First-principles data

Task: estimate the DFT (r2SCAN) result for carbon incorporated on the nitrogen sublattice (next to 3 Ga and 3 In) in ScInGaN3 [P-3m1, trigonal] (substitution level 1/24).
Answer: cell length a 3.173 Å, lattice constant c 15.39 Å, average distance from the dopant site to its 6 nearest neighbors 2.253 Å and relative change in volume per atom 0.522 %

Task: estimate the DFT (r2SCAN) result for MgAlInSnO6 [R3].
Answer: crystal density 5.785 g cm⁻³, average nearest-neighbor distance 1.977 Å, cell length a 5.182 Å, lattice constant c 14.10 Å, mean nearest-neighbour (NN) distance of indium for a coordination number of 6 2.194 Å and mean nearest-neighbour (NN) distance of aluminum for a coordination number of 6 1.946 Å

Q: What does hybrid DFT (HSE06) give for tungsten incorporated on the hafnium sublattice in hafnium oxide [P4_2/nmc, tetragonal] (6.25% W doping)?
A: The cell length a is 3.571 Å, the lattice constant c is 5.157 Å, the average distance from the dopant site to its 4 nearest neighbors is 2.024 Å and the relative change in volume per atom is -0.823 %.

Task: estimate the DFT (r2SCAN) result for Ag3CuAl3 [I4mm, tetragonal].
Answer: DOS within ~0.2 eV of E_F 0.247 states/eV per atom

Q: What does hybrid DFT (HSE06) give for the (100) face of Zr2VN2 [C2/m, monoclinic] (9.0 Å thick) (remark: doubtful)?
A: The theoretical bandgap is 0.00 eV.

Task: estimate the vdW-DF-C09 result for a free-standing 2D crystal of Hf2ZrS2Se4 [C2/m, monoclinic] (1L nanosheet).
Answer: hole effective mass m_h* harmonically averaged over directions 0.188 m0

Task: estimate the EAM (force field) result for FePt2Au [R-3m].
Answer: G_VRH 45.09 GPa, Young's modulus E in the Hill approximation 126.3 GPa, C11 334.1 GPa, C12 206.7 GPa, C13 163.4 GPa and C33 229.8 GPa

Q: What does r2SCAN+rVV10 give for Ti2CoNiSi2 [Pmc21]?
A: The theoretical bandgap is 0.00 eV.

Q: What does DFT-LDA give for a free-standing 2D crystal of Si2Te [Cmcm, orthorhombic] (2L)?
A: The DOS within ~0.2 eV of E_F is 0.146 states/eV per atom.

Q: What does HISS give for the (100) face of NiCu3 [I4/mmm, tetragonal] (8.9 Å thick) (remark: doubtful: it includes the strain energy of another functional's geometry)?
A: The surface energy is 1.66 J m⁻².

Q: What does DFT (r2SCAN) give for the (010) surface of CeCoC2 [Cc] (13.0 Å film)?
A: The average nearest-neighbor distance is 1.813 Å, the film thickness measured between the outermost atomic centers is 11.69 Å and the minimum interatomic distance is 1.351 Å.

Q: What does hybrid DFT (HSE06) give for a palladium substitutional (12-fold site) in delta-chromium (substitution level 1/32)?
A: The substitutional energy is 0.68 eV.

Task: estimate the DFT (PBEsol) result for nickel incorporated on the iron sublattice (next to 8 Fe) in D03 Fe3Ga (substitution level 1/24).
Answer: substitutional energy 0.26 eV

Q: What does hybrid DFT (HSE06) give for a neutral silver-site vacancy in Pd2AgCu5 [I4/mmm, tetragonal] (32-atom cell, chemical potentials of the pure elements) (remark: doubtful: it includes the strain energy of another functional's geometry)?
A: The E_form is 0.84 eV.

Task: estimate the DFT-LDA result for a neutral Co-on-Ru antisite in RuCo4Ni3 [Pmmm] (32-atom cell).
Answer: DOS within ~0.4 eV of E_F 1.464 states/eV per atom, spin polarisation in the vicinity of the Fermi level -30.86 %, total spin magnetic moment of the cell 30.83 μB and largest local magnetic moment (spin contribution) 1.697 μB

Q: What does r2SCAN+SOC give for Pt2PdTe6 [P-31m, trigonal]?
A: The DOS within ~0.2 eV of E_F is 0.360 states/eV per atom.

Q: What does PET-MAD-S 1.6 (machine-learned potential) give for the (100) face of Mg5Se4Te [I-4m2, tetragonal] (6.4 Å thick)?
A: The surface energy is 0.53 J m⁻².

Task: estimate the DFT (PBEsol) result for the (110) surface of NbVMn2 [P4/mmm] (4.1 Å film) (remark: doubtful).
Answer: DOS within ~0.2 eV of E_F 1.165 states/eV per atom, spin polarisation in the vicinity of the Fermi level -27.47 % and largest local magnetic moment (spin contribution) 1.292 μB

Q: What does DFT (r2SCAN) give for chlorine incorporated on the nitrogen sublattice in Ti4SnSiN2 [P-6m2, hexagonal] (substitution level 1/8) (remark: doubtful)?
A: The lattice constant c is 13.17 Å.

Q: What does DFT (r2SCAN) give for the (100) face of Zr5Cu2Al [I4/mmm, tetragonal] (10.7 Å thick)?
A: The electron work function is 3.69 eV.

Task: estimate the PBEsol+DMFT result for LuFe2Si2 [I4/mmm, tetragonal].
Answer: largest long-lived d-shell local moment in the paramagnetic state 0.329 μB and maximum instantaneous local moment of a d shell 1.686 μB

Q: What does DFT (PBEsol) give for the (11-20) face of Pt2NiGe4 [R-3m, rhombohedral] (9.8 Å thick) (remark: doubtful: the cells may differ in a second way, such as a distortion that only some of them made, so their differences needn't come from the stated change)?
A: The surface energy is 1.12 J m⁻².

Task: estimate the DFT (r2SCAN) result for cadmium incorporated on the nickel sublattice in nickel tantalate [P4_2/mnm, tetragonal] (substitution level 1/4).
Answer: cell length a 4.762 Å, lattice constant c 9.184 Å, average distance from the dopant site to its 6 nearest neighbors 2.228 Å and relative change in volume per atom 2.578 %

As measured, WO3 (P4/nmm) has a = 5.25, c = 3.915 Å (α (tetragonal), phase stable 720 to 900 C).
Task: estimate the DFT (r2SCAN) result for WO3 [P4/nmm].
Answer: cell length a 5.327 Å and lattice constant c 3.950 Å